DFT results

| Crystal | Space group | Method | Remark | Result |
|---|---|---|---|---|
| Rh2Ge deposited on Si(111) | - | r²SCAN with HSE06 band edges | - | Ec − EF at the interface 0.709 eV; EF − Ev at the interface 0.410 eV |
| Rh(111)/HfO2(001) (baddeleyite structure) | - | r²SCAN+rVV10 | this method failed a lab check: a work of adhesion's change between two substrates | ideal work of separation 1.59 J/m2; W_adh (upper limit 2 × metal surface energy) 1.59 J/m2; θc 114 deg |
| CoPt(100) (P4/mmm) on a SnSe2(0001) (P-3m1) substrate | - | r²SCAN+rVV10 with HSE06 band edges | this method failed a lab check: a barrier's change between two metals on one substrate | Ec − EF at the interface 0.228 eV; EF − Ev at the interface 1.04 eV |
| Fm-3m RbCl(110) on C2/m Na5NpO6(010) | - | r²SCAN+rVV10 with HSE06 band edges | - | VBO (RbCl − Na5NpO6) -1.69 eV; CBO (RbCl − Na5NpO6) 1.67 eV |
| Ga2AsP(001) (P-4m2) [zincblende (100)]/CaO(100) (Fm-3m) | - | r²SCAN+rVV10 with HSE06 band edges | - | VBO (Ga2AsP − CaO) 2.96 eV; CBO (Ga2AsP − CaO) -0.590 eV |
| interface of ZnTe with Cd0.75Mg0.25S0.5625Se0.4375 (substrate: Cd0.75Mg0.25S0.5625Se0.4375(001)) | - | HSE06+SOC | - | CBO (Cd0.75Mg0.25S0.5625Se0.4375 − ZnTe) -1.25 eV; VBO (ZnTe − Cd0.75Mg0.25S0.5625Se0.4375) 1.42 eV; calculated energy gap of ZnTe 2.02 eV; calculated energy gap of Cd0.75Mg0.25S0.5625Se0.4375 2.19 eV |
| BaSe(100) (Fm-3m) on an AlGaAs2(112) (P-4m2) [zincblende (110)] substrate | - | r²SCAN+rVV10 | - | ideal work of separation 0.417 J/m2; shortest interfacial contact distance 2.51 angstrom; dipole-induced potential shift at the interface -1.56 eV |
| ZrSi2(010) (Cmcm) on a BaHI(001) (P4/nmm) substrate | - | r²SCAN+rVV10 | - | shortest interfacial contact distance 3.06 angstrom; dipole-induced potential shift at the interface 0.698 eV |
| SiC(111)B (F-43m) on a KCuO2(110) (Cmcm) substrate | - | r²SCAN+rVV10 | - | ideal work of separation 1.59 J/m2; shortest interfacial contact distance 1.66 angstrom; dipole-induced potential shift at the interface 2.33 eV |
| Si0.6875Ge0.3125/Si0.65625Ge0.34375 on Si(001) | - | HSE06+SOC | - | CBO (Si0.65625Ge0.34375 − Si0.6875Ge0.3125) 0.0126 eV; VBO (Si0.6875Ge0.3125 − Si0.65625Ge0.34375) -0.0328 eV; calculated energy gap of Si0.6875Ge0.3125 0.896 eV; calculated energy gap of Si0.65625Ge0.34375 0.875 eV |
| Ag(111)/Sr-terminated SrHfO3(101) (orthorhombic perovskite type) | - | r²SCAN+rVV10 with HSE06 band edges | - | Ec − EF at the interface 3.07 eV |
| Mn2Au(001) (I4/mmm) on a Ca3PN(100) (Pm-3m) substrate | - | r²SCAN+rVV10 | - | shortest interfacial contact distance 1.82 angstrom; dipole-induced potential shift at the interface 1.72 eV |
| PtSi on In2AsP(001) | - | r2SCAN meta-GGA | - | areal energy density of the interface 0.686 J/m2 |
| Mo2C(010) (Pbcn) on a MgCN2(01-12) (R-3m) substrate | - | r²SCAN+rVV10 | - | shortest interfacial contact distance 2.28 angstrom; dipole-induced potential shift at the interface 1.04 eV |
| Pt(111) (Fm-3m) on a CuAl2(110) (I4/mcm) substrate | - | r²SCAN+rVV10 | - | ideal work of separation 5.05 J/m2; shortest interfacial contact distance 2.45 angstrom; contact potential difference Φ(Pt) − Φ(CuAl2) 1.32 eV |
| GaSc on amorphous ZrO2 | - | r²SCAN with HSE06 band edges | a learned potential made the glass; doubtful | EF − Ev at the interface 4.29 eV |
| CoAl(110) on YF3(010) (β-YF3 structure) | - | r²SCAN+rVV10 with HSE06 band edges | - | Ec − EF at the interface 3.77 eV |
| Sn(101) (I41/amd) on a Nb3Pt(110) (Pm-3n) substrate | - | r²SCAN+rVV10 | - | ideal work of separation 3.36 J/m2; shortest interfacial contact distance 2.78 angstrom; contact potential difference Φ(Sn) − Φ(Nb3Pt) 0.376 eV |
| ZrGeTe4(010) (Cmc21)/La2Hf2O7(110) (Fd-3m) | - | r²SCAN+rVV10 with HSE06 band edges | - | VBO (ZrGeTe4 − La2Hf2O7) 2.08 eV; CBO (ZrGeTe4 − La2Hf2O7) -3.18 eV |
| IrNi on amorphous Al2O3 | - | r²SCAN with HSE06 band edges | a learned potential made the glass; doubtful | EF − Ev at the interface 3.81 eV |
| CuAlO2(01-12) (R-3m) on a Cs2Se3(010) (Cmc21) substrate | - | r²SCAN+rVV10 | - | ideal work of separation 0.484 J/m2; shortest interfacial contact distance 2.67 angstrom; dipole-induced potential shift at the interface 2.71 eV |
| Be in Cu at 450 K | - | r2SCAN meta-GGA | - | ΔG_seg at grain boundaries -0.412 eV; minimum segregation energy -0.595 eV; ΔV per solute atom -2.80 Å³ |
| Mo0.5W0.5Se2/PtSTe bilayer | - | r²SCAN+rVV10 with HSE06 band edges | - | CBO (Mo0.5W0.5Se2 − PtSTe) 0.123 eV |
| ZnS(100) (F-43m) on a MgSe(100) (Fm-3m) substrate | - | r²SCAN+rVV10 | - | ideal work of separation 0.924 J/m2; shortest interfacial contact distance 2.64 angstrom; dipole-induced potential shift at the interface 0.688 eV |
| NbN(100) (Fm-3m) on an InTe(100) (Fm-3m) substrate | - | r²SCAN+rVV10 | - | ideal work of separation 1.28 J/m2; shortest interfacial contact distance 2.97 angstrom; contact potential difference Φ(NbN) − Φ(InTe) -1.21 eV |
| PtSe2(0001) (P-3m1) on a Ni(111) (Fm-3m) substrate | - | r²SCAN+rVV10 | - | ideal work of separation 1.71 J/m2; shortest interfacial contact distance 2.23 angstrom; contact potential difference Φ(PtSe2) − Φ(Ni) -0.0192 eV |
| BaO(100) (Fm-3m)/GeSe(100) (Pnma) | - | r²SCAN+rVV10 with HSE06 band edges | - | VBO (BaO − GeSe) -0.704 eV; CBO (BaO − GeSe) 1.19 eV |
| Al(100) (Fm-3m) on a KPrS2(10-14) (R-3m) substrate, coincidence cell 2 | - | r²SCAN+rVV10 | this method failed a lab check: work of separation | ideal work of separation 0.588 J/m2 |
| Li1 Pd2 Pt1 | Cmmm, no. 65 | r2SCAN meta-GGA | - | bulk elastic modulus 163 GPa |
| Na(100) (Im-3m) on a SrHg(100) (Pm-3m) substrate, coincidence cell 4 | - | r²SCAN+rVV10 | - | ideal work of separation 1.02 J/m2; shortest interfacial contact distance 3.08 angstrom; contact potential difference Φ(Na) − Φ(SrHg) -1.19 eV |
| Nb3B4(001) (Immm) on a Nb2B3(010) (Cmcm) substrate | - | r²SCAN+rVV10 | - | ideal work of separation 6.89 J/m2; shortest interfacial contact distance 2.57 angstrom; contact potential difference Φ(Nb3B4) − Φ(Nb2B3) -0.0565 eV |
| Fm-3m Ir(100) on Pnma LaScO3(100) | - | r²SCAN+rVV10 | - | shortest interfacial contact distance 2.00 angstrom; dipole-induced potential shift at the interface 2.02 eV |